Computed values

cubic W-Ir compound WIr3 in #221 by PBE => magnetic moment 0.00 μB per atom
cubic rubidium tetrafluoroborate in #216 by PBE => theoretical direct gap E_g^dir 6.73 eV
orthorhombic CaLuIr4B4 (calcium lutetium iridium boride) in #22 by r2SCAN => magnetic moment 0.00 μB per atom
orthorhombic SrCu2O3 (strontium copper oxide) in #65 by r2SCAN linear response => magnon bandwidth from linear-response theory 424 meV, θ_CW (linear response) -304 K, magnon velocity from linear response 223.5 km/s, mean-field Néel temperature T_N from linear-response theory 476 K